Calculated properties

| formula | space group | method | remark | heat of formation [eV/atom] |
|---|---|---|---|---|
| Cu$_2$POF$_5$ | Imm2, #44 | SevenNet-0 (machine-learned potential) | - | -1.7 |
| RbKAsOF$_5$ | Imm2, #44 | DFT (LDA) | - | -2.5 |
| Hf$_2$ZnCaO$_6$ | Imm2, #44 | DFT-PBEsol | - | -3.0 |
| Al$_6$ZrTi$_2$ | P6/mmm, #191 | PET-OMat-S (machine-learned potential) | - | -0.3 |
| Ca$_2$BaSb$_2$ | P-3m1, #164 | DFT-PBEsol | - | -1.1 |
| ZrRb$_2$Br$_6$ | I4/m, #87 | PET-OMat-S (machine-learned potential) | - | -1.8 |
| AuCuBeSiSe$_4$ | I-4, #82 | DFT-r2SCAN | - | -0.4 |
| double perovskite TaAlSr$_2$O$_6$ | - | DFT-PBEsol | - | -3.2 |
| CuSiTe$_3$ | R-3, #148 | HSE06+D3(BJ) | - | 0.0 |
| Na$_8$SF$_6$ | R-3, #148 | DFT-HSE06 | - | -2.4 |
| PbSiGe6 | I-4 | DFT (LDA) | doubtful: it includes the strain energy of another functional's geometry | 0.1 |
| RhScH$_6$ | R-3m, #166 | DFT-PBEsol | - | -0.3 |